{"formula": "C12H14BrNO2", "sg": "P21", "xc": "r2SCAN+rVV10", "shortest H–O distance [Å]": 0.98, "shortest C–H distance [Å]": 1.08, "shortest C–O distance [Å]": 1.22, "smallest carbon–carbon separation d_min [Å]": 1.38, "shortest C–N distance [Å]": 1.40, "shortest C–Br distance [Å]": 1.90}